Calculated properties

| Formula | Symmetry | System | Functional | Remark | Surface energy σ [J/m^2] | experiment |
|---|---|---|---|---|---|---|
| Zn5SeTe4 | R3m | (11-20) surface, 6.4 Å film | r2SCAN | - | 0.33 | - |
| PdSn<sub>4</sub> | #68 | (110)-oriented surface, 5.6 Å film | r2SCAN | - | 0.49 | - |
| Li<sub>2</sub>AuGa | #216 | (110)-oriented surface, 8.7 Å film | SevenNet-0 (machine-learned potential) | - | 0.55 | - |
| Al6As5P | Cm | (010) surface, 6.0 Å film | PBE+D3 | doubtful: it includes the strain energy of another functional's geometry | 0.95 | - |
| BaSr<sub>4</sub> | #166 | (0001)-oriented surface, 17.2 Å film | r2SCAN | - | 0.37 | - |
| alpha-WB | - | (110)-oriented surface, 6.7 Å film | r2SCAN | doubtful: it includes the strain energy of another functional's geometry | 2.41 | - |
| Fe<sub>2</sub>O<sub>3</sub> | #167 | (0001)-oriented surface, 6.6 Å film | LDA | doubtful: it includes the strain energy of another functional's geometry | 1.76 | Fe2O3 (haematite, R-3c): mean surface energy = 1.357 J/m² (surface free energy in vacuo) |
| ZrTiO<sub>4</sub> | #51 | (100)-oriented surface, 3.9 Å film | PBEsol | - | 0.70 | - |
| Sc<sub>2</sub>AlN<sub>3</sub> | #71 | (001)-oriented surface, 18.5 Å film | LDA | doubtful: it includes the strain energy of another functional's geometry | 2.97 | - |
| cubic CdSe | #216 | (110)-oriented surface, 4.4 Å film | r2SCAN | - | 0.31 | - |
| trigonal Li<sub>2</sub>ZrF<sub>6</sub> | - | (10-10)-oriented surface, 17.2 Å film | PET-MAD-S 1.6+D3(BJ) (machine-learned potential) | - | 0.50 | - |
| Pb | Fm-3m | (001) surface, 12.3 Å film | PET-MAD-S 1.6 (machine-learned potential) | - | 0.40 | Pb (Fm-3m): mean surface energy = 0.62 J/m² (high temperature, printed temperature unit doubtful) |
| MoSiC<sub>2</sub> | #160 | (11-20)-oriented surface, 7.8 Å film | PET-OMat-S (machine-learned potential) | - | 1.87 | - |
| Ru<sub>2</sub>NiAl<sub>3</sub> | #65 | (100)-oriented surface, 6.2 Å film | PBE | doubtful: it includes the strain energy of another functional's geometry | 2.23 | - |
| Ti<sub>2</sub>BC | #11 | (010)-oriented surface, 9.1 Å film | PBEsol | - | 3.69 | - |
| Fe2P-type Pt2Ge | P-62m | (10-10) surface, 5.9 Å film | MACE-MPA-0 (machine-learned potential) | - | 1.28 | - |
| Sn3C2Ge | P3m1 | (11-20) surface, 7.5 Å film | r2SCAN | doubtful: it includes the strain energy of another functional's geometry | 0.86 | - |
| Sr<sub>4</sub>PdPb | #31 | (100)-oriented surface, 10.7 Å film | PBE | - | 0.42 | - |
| anti-ThCr2Si2-type La<sub>2</sub>BiO<sub>2</sub> | - | (100)-oriented surface, 8.2 Å film | r2SCAN | doubtful: it includes the strain energy of another functional's geometry | 0.88 | - |
| Ge<sub>5</sub>SiC<sub>2</sub> | #156 | (11-20)-oriented surface, 9.0 Å film | PBEsol | - | 0.65 | - |
| CrB-type YGe | #63 | (010)-oriented surface, 10.8 Å film | PET-MAD-S 1.6 (machine-learned potential) | - | 1.04 | - |
| SnGeSSe | R3m | (11-20) surface, 6.0 Å film | PET-OMat-S (machine-learned potential) | - | 0.33 | - |
| HfZrSi<sub>2</sub> | #11 | (010)-oriented surface, 5.7 Å film | PET-MAD-S 1.6 (machine-learned potential) | - | 1.98 | - |
| W2MoSi6 | C222 | (001) surface, 13.3 Å film | PET-OMat-S (machine-learned potential) | - | 1.64 | - |
| MnFeNi<sub>2</sub> | #47 | (110)-oriented surface, 4.0 Å film | MEAM (force field) | not the ground state | 1.86 | - |
| MgZn3O4 | Amm2 | (010) surface, 11.5 Å film | rigid-ion Morse (force field) | doubtful: the cell's symmetry or starting geometry may have kept it from a lower structure | 2.84 | - |
| WGe<sub>2</sub> | #139 | (001)-oriented surface, 4.1 Å film | PW91 | doubtful: it includes the strain energy of another functional's geometry | 1.33 | - |
| HfWTe8 | P422 | (100) surface, 6.5 Å film | MACE-MPA-0 (machine-learned potential) | - | 0.11 | - |
| SnGeTe<sub>2</sub> | #12 | (11-20)-oriented surface, 4.3 Å film | PBEsol | - | 0.27 | - |
| corundum-type In<sub>2</sub>O<sub>3</sub> | #167 | (0001)-oriented surface, 9.7 Å film | AM05 | doubtful: it includes the strain energy of another functional's geometry | 1.20 | - |
| Ru3Pt | Pm-3m | (111) surface, 4.4 Å film | PBEsol | - | 2.46 | - |
| In4AlP3As2 | R3m | (11-20) surface, 4.2 Å film | PBE | doubtful: it includes the strain energy of another functional's geometry | 0.44 | - |